Calculated properties

HSE06 hybrid DFT run on diamond cubic Si (Fd-3m), Ge on Si's site next to Zn on Si's site, charge 0, spin 1, about Cs symmetry, nucleus: Si with 1 Zn at 2.33 Å and 3 Si at 2.34 Å, 3.98 Å from the atom with the most spin (remark: the ground state is unsure) finished: spin density integrated over the atom's Voronoi cell = 0.010 electrons, l = 0 projected spin population in the atom's PAW sphere = -0.002 electrons, PAW-sphere p spin population of the atom = 0.002 electrons, d-projected spin magnetization within the atom's PAW sphere = 0.004 electrons
r2SCAN+rVV10 run on one Nb atom on a substrate-free 1H-MoS₂ single layer with an isolated S vacancy in the upper atomic plane of S (remark: this method missed its lab check) finished: E_ads at the most favorable site, referenced to the isolated atom, positive for binding = 5.55 eV, ETS − E_free atom for penetration through the sheet = -1.17 eV, energy change on moving one Nb atom from the bulk to its most stable site = 1.21 eV, formation energy of the pass-through transition state, referenced to bulk Nb = 5.60 eV, ΔE at the most stable site, relative to an adatom on the defect-free sheet = -2.90 eV, saddle-point energy for permeation through the sheet, relative to an adatom on the pristine sheet = 1.49 eV
LAK on r2SCAN geometries run on amorphous multicomponent oxide with In, Ga and Zn cations in a mole ratio of 2:1:2, O atom (bonded to 2 In and 1 Zn at 1.90 to 2.08 Å), defect-free quenched configuration #1 (remark: such values missed their lab check; a learned potential made the glass) finished: nuclear quadrupole coupling constant C_Q of ¹⁷O = 5.44 MHz
r2SCAN meta-GGA run on amorphous InGaZnO4 of low density (5.24 g/cm³), O atom (bonded to 1 In, 1 Ga and 1 Zn; 2.87 Å from the defect) at interstitial H (charge -1; as H on metal; nearest metals Ga at 1.6 Å, Ga at 1.8 Å, Ga at 2.6 Å, Zn at 2.7 Å and Zn at 3.4 Å) (remark: not checked against measurements; a learned potential made the glass; usually not the lowest form at this charge; without the cell's charged background, about 0.2 eV higher per unit of positive charge; with the core hole its sign may differ) finished: initial-state ΔBE(O 1s) vs. the O mean in the defect-free film = -0.36 eV, initial-state ΔBE(O 1s) vs. the same atom without the defect = 0.05 eV
a collision-limit estimate on ωB97M-V//PBE0-D3(BJ) run on gas-phase reaction InMe2(SMe) → InMe2 + SMe (remark: not checked against measurements) finished: upper bound on log10(k∞/s⁻¹) at 200 °C = -15.4, upper bound on log10(k∞/s⁻¹) at 300 °C = -9.5, upper bound on log10(k∞/s⁻¹) at 400 °C = -5.4
PBEsol on r2SCAN geometries run on Cu at an W site in a-Ru₄₆W₂₈N₂₆, averaged over the different sites (remark: not checked against measurements; a learned potential made the glass; some hops end in hardly any well; only 2 sites gave a value; sites were chosen for an easy hop of the host's atom) finished: activation barrier for a jump into an adjacent vacant W site = 0.54 eV, activation energy of the vacancy hop relative to that of W itself (difference in barriers minus vacancy binding) = -0.55 eV
LAK on r2SCAN geometries run on amorphous multicomponent oxide with In, Ga and Zn cations in a mole ratio of 2:1:1, O atom (bonded to 1 In, 1 Ga and 2 Zn; 2.81 Å from the defect) at an O vacancy holding one H (charge +1; as H on metal; the missing O was bonded to 2 In and 2 Zn; nearest metals Zn at 2.0 Å, In at 2.2 Å, In at 2.2 Å, Zn at 2.5 Å and Zn at 3.5 Å) (remark: such values missed their lab check; a learned potential made the glass; the sign means little, as η is near 1) finished: nuclear quadrupole coupling constant C_Q of ¹⁷O = -1.67 MHz
r2SCAN+rVV10 run on polar o-ZrO₂ with 6.25% of the cations replaced by Nd and 1.56% of the O sites left vacant as compensation, (001) film, εxx = εyy = +2%, single SQS cell (Zr₃₀Nd₂O₆₃) finished: theoretical density = 5.905 g cm⁻³, effective polar phonon frequency = 274 cm^-1
DFT-LDA run on non-polar orthorhombic (Pbcn) HfO2 with Zr on 50% of the cation sites, with the dopants filling adjacent cation planes in turn, normal to the polar phase's a axis, stress-free, Hf16Zr16O64 cell finished: shortest pseudocubic lattice parameter = 4.941 Å, second-longest pseudocubic lattice parameter = 5.136 Å, longest pseudocubic lattice constant = 5.594 Å
PBE0-D3(BJ) run on gaseous MoO2I2, N₂ bath gas at 100 Pa, reactant at 10 Pa (remark: not checked against measurements) finished: lg of the equilibrium fraction of formula units occurring as monomers at 100 °C = 0.0, lg of the equilibrium fraction of formula units occurring as monomers at 200 °C = 0.0, lg of the equilibrium fraction of formula units occurring as monomers at 300 °C = 0.0, lg of the equilibrium fraction of formula units occurring as monomers at 400 °C = 0.0
rev-vdW-DF2 run on SiCl₂CH₂CHCH₂ on Si-terminated NiSi₂(111) (remark: this method missed its lab check) finished: formation energy (gas-phase reference states: CH₄, SiH₄, HCl, H₂) = -0.29 eV
CCSD(T)//ωB97X-D3(BJ) run on gas-phase electron–SbCl₂Br collision process yielding the SbCl₂⁺ fragment ion, a neutral Br atom and 2 free electrons (remark: not checked against measurements) finished: reaction threshold energy from thermochemistry at 0 K = 11.05 eV
HSE06 hybrid DFT run on MgO (Fm-3m), P on O's site, charge +2, spin 1/2, about C2 symmetry, nucleus: O with 6 Mg at 2.07 to 2.14 Å, 3.24 Å from the atom with the most spin, mean of 2 alike (remark: this charge is never the stable one) finished: ¹⁷O isotropic hyperfine coupling constant = -4.24 MHz, anisotropic ¹⁷O hyperfine coupling constant b (A∥ = a + 2b) = -2.52 MHz, CQ(¹⁷O) = 0.52 MHz, asymmetry parameter of the electric-field-gradient (EFG) tensor = 0.51, spin density integrated over the atom's Voronoi cell = 0.014 electrons, l = 0 projected spin population in the atom's PAW sphere = 0.001 electrons
PBE0-D3(BJ) run on gaseous InMe2(hfac), hfac: hexafluoroacetylacetonato finished: R(In-C), central atom-ligand = 2.127 Å, R(In-O), central atom-ligand = 2.216 Å, q_IAO of the central In = 1.12 e, Bader charge of the central In atom = 1.46 e
r2SCAN meta-GGA run on non-crystalline In-Zn oxide of metal composition In:Zn = 1:5, O atom (bonded to 1 In and 3 Zn; to 2 In and 2 Zn without the defect; 1.81 Å from the defect) at an O vacancy (charge +2; the missing O was bonded to 4 Zn; nearest metals Zn at 1.7 Å, Zn at 2.1 Å, Zn at 2.9 Å, Zn at 2.9 Å and Zn at 3.0 Å) (remark: such values missed their lab check; a learned potential made the glass) finished: nuclear quadrupole coupling constant C_Q of ¹⁷O = 3.90 MHz, EFG tensor asymmetry = 0.64
rev-vdW-DF2 run on *SiBr₂Cl → *SiBr₂ + *Cl on NbSi₂(101̄2) (Si-terminated) (remark: this method missed its lab check) finished: activation energy from the adsorbed reactant = 0.19 eV